Calculated properties

r2SCAN predicts that C trapped at a vacancy of Ta in TaB2 (space group P6/mmm) (C next to 3 B, host B displaced off the lattice sites) (remark: the real crystal is probably full of vacancies, unlike this ideal one) has a d$_{min}$(C-B) of 1.46 Å, a C–vacancy distance (vacancy on the nearest ideal Ta site) of 1.25 Å and a separation between the carbon atom and the closest vacant boron lattice site of 2.1 Å.